First-principles data

According to HSE06-D3(BJ)//r²SCAN+rVV10, the reaction In* + H(Me2amd)(g) → In(Me2amd)* + H* (on O) (Me2amd = N,N'-dimethylacetamidinate) at a top In atom (originally bonded to 5 O) on In2O3 (bixbyite), (111) surface, no adsorbates (surface unit cell of 1.78 nm²) (remark: not checked against measurements) has a ligand uptake energy (negative = exothermic) of -1.86 eV.
At the rev-vdW-DF2//r²SCAN+rVV10 level, the reaction Hf* + pyridine(g) → Hf(py)* (py = pyridine) at a top Hf atom (originally bonded to 6 F) on HfF4(100) slab (surface unit cell of 1.52 nm²) (remark: not checked against measurements) shows a ligand uptake energy (negative = exothermic) of -1.66 eV.
According to rev-vdW-DF2//r²SCAN+rVV10, the reaction Hf* + Cl* + iPrOH(g) → Hf(OiPr)* + HCl(g) at a top Hf atom (originally bonded to 4 O and 3 Cl) on m-HfO2(-111) chlorinated to 9.2 Cl per nm² (surface unit cell of 1.31 nm²) (remark: not checked against measurements; a state may be metastable; includes the strain of a crowded layer; may include a rearrangement of the surface) has a ligand uptake energy (negative = exothermic) of -0.72 eV.
According to RPBE//r²SCAN+rVV10, the reaction Al(C2H5)2* + F* + C2H6(g) → Al(C2H5)3* + HF(g) at a top Al atom (originally bonded to 5 F) on amorphous form of AlF3 (surface unit cell of 1.39 nm²) (remark: not checked against measurements; a state may be metastable; one site of one small amorphous model) has a ligand uptake energy (negative = exothermic) of 3.38 eV.
According to r²SCAN+rVV10, the reaction Hf(HCOO)* + HCOOH(g) → Hf(HCOO)2* + H* (on O) at a top Hf atom (originally bonded to 6 O) on HfO2(-111) (monoclinic phase, bare surface) (surface unit cell of 1.31 nm²) (remark: not checked against measurements; a state may be metastable) has a ligand uptake energy (negative = exothermic) of -2.04 eV.
According to r²SCAN+rVV10, the reaction ZnI* + F* + HI(g) → ZnI2* + HF(g) at a top Zn atom (originally bonded to 4 F and 1 O) on fluorinated (10-10) facet of wurtzite-phase ZnO carrying 11.9 F per square nanometre (surface unit cell of 1.34 nm²) (remark: not checked against measurements; a state may be metastable; the surface is metastable, as it has a lower form) has a ligand uptake energy (negative = exothermic) of -0.83 eV.
At the HSE06-D3(BJ)//r²SCAN+rVV10 level, the reaction AlI* + F* + SiI4(g) → AlI2* + SiFI3(g) at a top Al atom (originally bonded to 3 F and 3 O) on fluorinated α-Al2O3(0001) with 10.2 F/nm² (after surface restructuring, in a cell of 1.37 nm²) (remark: not checked against measurements; a state may be metastable; the starting site has a lower form; the surface has many rebuilt forms, and lower ones may exist) shows a ligand uptake energy (negative = exothermic) of -0.30 eV.
According to ωB97M-V//r²SCAN+rVV10, the reaction GaCl* + F* + SiCl4(g) → GaCl2* + SiFCl3(g) at a top Ga atom (originally bonded to 3 F and 2 O) on fluorinated β-Ga2O3(010), θ(F) = 11.6 nm⁻² (surface unit cell of 1.37 nm²) (remark: not checked against measurements; a state may be metastable; the surface is metastable, as it has a lower form) has a ligand uptake energy (negative = exothermic) of -0.54 eV.
At the RPBE//r²SCAN+rVV10 level, the reaction Zr(C2H5)2* + F* + C2H6(g) → Zr(C2H5)3* + HF(g) at a top Zr atom (originally bonded to 6 F) on β-ZrF4(100) (1.54 nm² cell) (remark: not checked against measurements) shows a ligand uptake energy (negative = exothermic) of 2.99 eV.
According to RPBE//r²SCAN+rVV10, the reaction Ni* + SMe2(g) → Ni(SMe2)* at a top Ni atom (originally bonded to 5 Cl) on NiCl2(10-14) slab (surface unit cell of 1.44 nm²) (remark: not checked against measurements) has a ligand uptake energy (negative = exothermic) of -0.39 eV.
According to r²SCAN+rVV10, the reaction La(NMe2)* + F* + HNMe2(g) → La(NMe2)2* + HF(g) at a top La atom (originally bonded to 9 F) on LaF3(0001) (1.33 nm² cell) (remark: not checked against measurements; a state may be metastable) has a ligand uptake energy (negative = exothermic) of 1.74 eV.
At the RPBE//r²SCAN+rVV10 level, the reaction Si* + F* + Hacnac(g) → Si(acnac)* + HF(g) (acnac = 4-iminopent-2-en-2-olate) at a top Si atom (originally bonded to 3 O and 1 F) on α-cristobalite SiO2(101) with 4.9 F per nm² (1.63 nm² cell) (remark: not checked against measurements) shows a ligand uptake energy (negative = exothermic) of 1.01 eV.
At the ωB97M-V//r²SCAN+rVV10 level, the reaction ZrCl2* + F* + SiCl4(g) → ZrCl3* + SiFCl3(g) at a top Zr atom (originally bonded to 6 F) on amorphous form of ZrF4 (surface unit cell of 1.39 nm²) (remark: not checked against measurements; a state may be metastable; one site of one small amorphous model) shows a ligand uptake energy (negative = exothermic) of 0.24 eV.
According to rev-vdW-DF2//r²SCAN+rVV10, the reaction Ga(acac)2* + F* + Sn(acac)2(g) → Ga(acac)3* + SnF(acac)(g) at the added Ga atom (originally bonded to 6 F) on GaF3(01-12) plus one GaF3 unit (surface unit cell of 2.01 nm²) (remark: not checked against measurements; a state may be metastable; crowded by its periodic images) has a ligand uptake energy (negative = exothermic) of 0.39 eV.
According to r²SCAN+rVV10, the reaction Ti* + HCOOH(g) → Ti(HCOO)* + H* (on O) at a top Ti atom (originally bonded to 5 O) on pristine (101) facet of anatase TiO2 (surface unit cell of 1.55 nm²) (remark: not checked against measurements) has a ligand uptake energy (negative = exothermic) of -1.42 eV.
According to r²SCAN+rVV10, the reaction Li* + F* + HBr(g) → LiBr* + HF(g) at a top Li atom (originally bonded to 5 F) on LiF(100) slab (surface unit cell of 1.18 nm²) (remark: not checked against measurements) has a ligand uptake energy (negative = exothermic) of 0.33 eV.